First-principles data

We ran r2SCAN meta-GGA on an H atom (neighbours Zn at 1.79 Å (which has 4 O), In at 1.86 Å (5 O); nearest O at 2.46 and 2.53 Å) at interstitial H (charge -1; as H on metal; nearest metals Zn at 1.8 Å, In at 1.9 Å, Zn at 2.5 Å, In at 3.4 Å and Zn at 3.5 Å) in amorphous phase of InGaZnO4 (3 K/ps quench) (remark: such values missed their lab check, which had only other elements; a learned potential made the glass; usually not the lowest form at this charge; includes a lasting rearrangement of the glass; the sign means little, as η is near 1) and found that its quadrupole coupling C_Q of ²H is 0.036 MHz and its field-gradient asymmetry η is 0.95. We ran r2SCAN meta-GGA on an H atom (of a hydroxyl; nearest O at 1.007 and 1.58 Å; its O has Ga at 1.87 Å (which has 4 O), Ga at 1.94 Å (6 O)) at interstitial H (charge +1; as a hydroxyl; nearest metals Ga at 2.3 Å, In at 2.4 Å, Ga at 2.5 Å, Ga at 2.8 Å and In at 3.0 Å) in amorphous 2:1:1 indium-gallium-zinc oxide (remark: such values missed their lab check, which had only other elements; a learned potential made the glass) and found that its quadrupole coupling C_Q of ²H is 0.171 MHz and its field-gradient asymmetry η is 0.13. When an H atom (of a hydroxyl; nearest O at 0.986 and 1.91 Å; its O has In at 2.23 Å (which has 6 O), In at 2.28 Å (6 O), In at 2.29 Å (6 O)) at interstitial H (charge +1; as a hydroxyl; nearest metals In at 2.9 Å, In at 2.9 Å, In at 2.9 Å, In at 3.1 Å and In at 3.1 Å) in In2O3 in the amorphous state is calculated with r2SCAN meta-GGA (remark: such values missed their lab check, which had only other elements; a learned potential made the glass), the quadrupole coupling C_Q of ²H is 0.233 MHz and the field-gradient asymmetry η is 0.02. When an H atom (of a hydroxyl; nearest O at 0.991 and 1.78 Å; its O has Ga at 2.05 Å (which has 5 O), In at 2.28 Å (5 O), In at 2.34 Å (6 O)) at interstitial H (charge +1; as a hydroxyl; nearest metals Ga at 2.4 Å, Zn at 2.6 Å, In at 2.6 Å, Ga at 2.7 Å and Zn at 2.9 Å) in amorphous In-Ga-Zn oxide (In:Ga:Zn = 1:3:2) is calculated with HSE06 on r2SCAN geometries (remark: such values missed their lab check, which had only other elements; a learned potential made the glass), the quadrupole coupling C_Q of ²H is 0.218 MHz and the field-gradient asymmetry η is 0.10. We ran LAK on r2SCAN geometries on an H atom (of a hydroxyl; nearest O at 0.967 and 2.27 Å; its O has Ga at 1.89 Å (which has 4 O), Ga at 2.00 Å (5 O)) at interstitial H (charge +1; as a hydroxyl; nearest metals Ga at 2.5 Å, Ga at 2.5 Å, Ga at 2.7 Å, Ga at 2.8 Å and Ga at 3.1 Å) in non-crystalline In-Ga oxide of metal composition In:Ga = 1:5 (remark: such values missed their lab check, which had only other elements; a learned potential made the glass) and found that its quadrupole coupling C_Q of ²H is 0.291 MHz and its field-gradient asymmetry η is 0.07. When an H atom (neighbours Ga at 1.60 Å (which has 3 O), In at 2.26 Å (4 O); nearest O at 2.54 and 2.56 Å; H at 1.98 Å) at an O vacancy holding two H (charge +2; as one H on metal and a hydroxyl; the missing O was bonded to 2 In and 1 Ga; nearest metals Ga at 1.8 Å, In at 2.2 Å, In at 2.4 Å, Ga at 3.4 Å and Zn at 3.5 Å) in amorphous 3:1:2 indium-gallium-zinc oxide is calculated with r2SCAN meta-GGA (remark: such values missed their lab check, which had only other elements; a learned potential made the glass), the quadrupole coupling C_Q of ²H is 0.069 MHz and the field-gradient asymmetry η is 0.18. When an H atom (of a hydroxyl; nearest O at 0.966 and 2.76 Å; its O has Ga at 1.89 Å (which has 4 O), Zn at 2.16 Å (3 O), In at 2.50 Å (6 O)) at interstitial H (charge -1; as a hydroxyl; nearest metals Ga at 2.5 Å, Zn at 2.8 Å, In at 2.9 Å, Ga at 3.0 Å and Zn at 3.3 Å) in amorphous 1:1:2 indium-gallium-zinc oxide is calculated with LAK on r2SCAN geometries (remark: such values missed their lab check, which had only other elements; a learned potential made the glass; metals trap two of the electrons, and in HSE06 such forms are almost never as stable as charge +1; includes a lasting rearrangement of the glass), the quadrupole coupling C_Q of ²H is 0.301 MHz and the field-gradient asymmetry η is 0.05. When an H atom (neighbours Zn at 1.70 Å (which has 3 O), In at 1.98 Å (5 O), In at 2.28 Å (3 O); nearest O at 2.34 and 2.53 Å) at an O vacancy holding one H (charge -1; as H on metal; the missing O was bonded to 2 In and 1 Zn; nearest metals In at 1.7 Å, In at 2.1 Å, Zn at 2.1 Å, In at 3.4 Å and In at 3.5 Å) in amorphous 4:2:3 indium-gallium-zinc oxide is calculated with r2SCAN meta-GGA (remark: such values missed their lab check, which had only other elements; a learned potential made the glass; metals trap two of the electrons, and in HSE06 such forms are almost never as stable as charge +1), the quadrupole coupling C_Q of ²H is 0.046 MHz and the field-gradient asymmetry η is 0.74. When an H atom (of a hydroxyl; nearest O at 1.000 and 1.63 Å; its O has In at 2.21 Å (which has 6 O), In at 2.25 Å (5 O), In at 2.37 Å (6 O)) at interstitial H (charge +1; as a hydroxyl; nearest metals Zn at 2.3 Å, In at 2.6 Å, In at 2.7 Å, In at 2.8 Å and In at 2.9 Å) in amorphous 5:1:3 indium-gallium-zinc oxide is calculated with LAK on r2SCAN geometries (remark: such values missed their lab check, which had only other elements; a learned potential made the glass), the quadrupole coupling C_Q of ²H is 0.190 MHz and the field-gradient asymmetry η is 0.05. When an H atom (neighbours Zn at 1.62 Å (which has 4 O), In at 1.96 Å (5 O); nearest O at 2.60 and 2.70 Å; H at 2.18 Å) at an O vacancy holding two H (charge 0; as two H on metals; the missing O was bonded to 1 In and 3 Zn; nearest metals Zn at 2.1 Å, Zn at 2.1 Å, Zn at 2.3 Å, In at 2.3 Å and Zn at 3.2 Å) in non-crystalline In-Zn oxide of metal composition In:Zn = 1:3 is calculated with r2SCAN meta-GGA (remark: such values missed their lab check, which had only other elements; a learned potential made the glass), the quadrupole coupling C_Q of ²H is 0.059 MHz and the field-gradient asymmetry η is 0.47.